{"compound": "SiTa₃", "space_group": "Pm3̄m", "method": "HSE06", "calculated band gap [eV]": 0.0, "observed": "SiTa3 (A15, Pm-3n): band gap 0 eV (a metal, no gap)"}
{"compound": "AlGaTe₂", "space_group": "Cm", "method": "HSE06+D3(BJ)", "calculated band gap [eV]": 1.8}
{"compound": "rhombohedral GaLaO₃", "method": "PBEsol", "highest zone-centre vibration of the computed cell [cm⁻¹]": 699.5}
{"compound": "CoRuSi₃V", "space_group": "R3m", "system": "under biaxial strain of +1% in the (0001) plane", "method": "PBEsol", "density of states within about 0.2 eV of the Fermi level [states/eV per atom]": 0.830, "energy relative to the unstrained cell [meV/atom]": 2.803, "mean in-plane stress, positive in tension [GPa]": 2.655}
{"compound": "Cd₂Hg₂S₃Te", "space_group": "Pm", "method": "PET-MAD-S 1.6 (machine-learned potential)", "shear modulus (Hill average) [GPa]": 12.98, "Young's modulus (Hill average) [GPa]": 35.93, "highest zone-centre vibration of the computed cell [cm⁻¹]": 274.3, "Poisson's ratio (Hill average)": 0.384, "longitudinal speed of sound in a polycrystal [km/s]": 3.297, "transverse speed of sound in a polycrystal [km/s]": 1.433}
{"compound": "VWSb4", "space_group": "Cm", "method": "r2SCAN", "volume [Å³ per atom]": 21}
{"compound": "Mg2Pt3Zn3", "space_group": "Amm2", "method": "r2SCAN", "electron-phonon coupling constant λ": 0.227, "electrons' mean free path at 300 K [nm]": 21.40}
{"compound": "Hf₂S₂Se₄Zr", "space_group": "P3m1", "method": "vdW-DF", "volume [Å³ per atom]": 27}